Calculated properties

ZnC4N6 (Pnma), neutral N vacancy, site 4c at 0.16 0.25 0.8, N-rich
functional: r2SCAN+rVV10
unrelaxed formation energy E_f: 3.45 eV
total moment difference (final − initial): 1 μ_B

orthorhombic In₄Se₃ (Pnnm), Br dopant on a Se site (BrSe), 4g site at (0.34, 0.42, 0)
functional: r2SCAN+rVV10 with HSE06 band edges
donor level (0/+1) above E_v: 0.59 eV
donor level (0/+1) below E_c: 0.00 eV

monoclinic Sr₃Si₂As₄ (C2/c), As–Si antisite pair, charge: 0
functional: r2SCAN+rVV10
energy required to interchange two atoms on nearby lattice sites: 2.22 eV

orthorhombic CdSO₄ (Cmcm), (110) surface, O-terminated, with S and 2 O beneath, from the bulk band edges
functional: r2SCAN
CBM depth below vacuum: 6.1 eV

calcium ferrite-type MgAl₂O₄, (201) surface, Al-terminated, with O beneath, from the bulk band edges
functional: r2SCAN
CBM depth below vacuum: 1.9 eV

fluorite-type BaCl₂, (331) surface, Cl-terminated, with Ba beneath, from the bulk band edges
functional: r2SCAN+rVV10
VBM depth below vacuum: 7.1 eV

AuCu3-type ThIn₃, (111) surface, ThIn₃-terminated, with ThIn₃ beneath
functional: r2SCAN
half the trace of the surface stress tensor (tensile positive): 1.4 N/m

antipolar orthorhombic ZrO₂, vacant O site (VO), 8c site (0.13, 0.71, 0.37)
functional: r2SCAN with HSE06 band edges
remark: further charges may be stable
number of unpaired electrons (q = +2): 0.00
number of unpaired electrons (q = +1): 1
number of unpaired electrons (q = 0): 0.00

tetragonal Mg₂SnSiP₄ (I4̄), Pr dopant on a Mg site (PrMg), 2c site (0, 0.5, 0.25)
functional: r2SCAN with HSE06 band edges
remark: 4f levels left out
donor level (0/+1) above E_v: 2.10 eV
donor level (0/+1) below E_c: 0.24 eV
acceptor level (−1/0) above E_v: 2.10 eV
acceptor level (−1/0) below E_c: 0.24 eV

rutile TiO2 (P42/mnm), Pt on Ti's site
functional: r2SCAN with HSE06 band edges
luminescence band width at 300 K for capture of an electron by the defect with charge +1: 0.50 eV

sulvanite-type Cu₃TaS₄, interstitial H (Hᵢ)
functional: DD-RSH-CAM
donor level (0/+1) above E_v: 2.06 eV
donor level (0/+1) below E_c: 1.54 eV
acceptor level (−1/0) above E_v: 2.09 eV
acceptor level (−1/0) below E_c: 1.51 eV

monoclinic Cs₃Al₂Sb₃ (P2₁/m), Si dopant on an Al site (SiAl), in the growth limit that most favours this defect
functional: r2SCAN+rVV10 with HSE06 band edges
E_f(q = +1, E_F = E_VBM): 0.16 eV